At the r2SCAN ΔSCF on r2SCAN+rVV10 geometries level, a B atom (bonded to 3 C, and to O of the surface) of intact adsorbed BMe3 on Ru(0001) slab with an ordered (2×2) overlayer of O adatoms in threefold hcp positions (¼ monolayer) (coverage 0.99 per nm²) (remark: not checked against measurements) shows a core-level B 1s binding-energy shift (relative to B bonded to 3 C in gaseous BMe3, after adding the adsorbate-free surface's work function) of -2.57 eV, an initial-state part of the B 1s shift (relative to B bonded to 3 C in gaseous BMe3, after adding the adsorbate-free surface's work function) of 0.19 eV and a final-state (screening) part of the B 1s shift (relative to B bonded to 3 C in gaseous BMe3, after adding the adsorbate-free surface's work function) of -2.76 eV.
At the rev-vdW-DF2 level, subsurface interstitial O under the Si-terminated MnP-type RhSi(011) surface (axes b < a < c, 1.3 O atoms/nm², most stable site up to 2.15 Å deep) shows a maximum host-atom displacement of 0.67 Å and a host strain energy E_strain of 2.04 eV.
According to optB86b-vdW, a 4-layer stack of MoSe2 in AbA BcB CbC AcA stacking (sites lettered from the bottom, anions in capitals) (remark: not checked against measurements) has a Δz between the facing atomic planes of layers 1 and 2 (bottom layer = 1) of 3.167 Å, a Δz between the facing atomic planes of layers 2 and 3 (bottom layer = 1) of 3.174 Å and a Δz between the facing atomic planes of layers 3 and 4 (bottom layer = 1) of 3.167 Å.
According to r2SCAN+rVV10, tantalum- and nitrogen-doped tetragonal Hf0.5Zr0.5O2 (space group P42/nmc) with Ta on 3.12% of the cation sites and N on 1.56% of the anion sites (stress-free, one quasi-random Zr16Hf15TaO63N cell) (remark: this method missed its lab check; functionals disagree widely) has a mean static dielectric constant at fixed strain of 66.2, a lowest principal clamped static permittivity ε^S of 18.2, an intermediate principal value of the clamped static dielectric tensor of 79.3 and a highest principal static relative permittivity at constant strain of 101.2.